With DFT-LDA, we obtain for tetragonal Ti2GaAl [No. 123] a density of states within about 0.2 eV of the Fermi energy of 0.756 states/eV per atom.

Calculations on Cd2Zn6S6TeSe [Pm] with HSE06@PBE yield a calculated direct band gap of 1.504 eV.

Calculations on trigonal Ru6Ir [No. 164] with SevenNet-l3i5 (machine-learned potential) yield a volume per atom of 14.0 Å^3/atom.

With DFT (PBEsol), we obtain for tetragonal Fe2Co3Ni3 [No. 115] (strained +3% in shear between [110] and [001]) a mean nearest-neighbour (NN) spacing of 2.421 Å, a minimum first-shell coordination distance d_min of Co of 2.417 Å and a distance from Co to its farthest first-shell neighbor of 2.490 Å.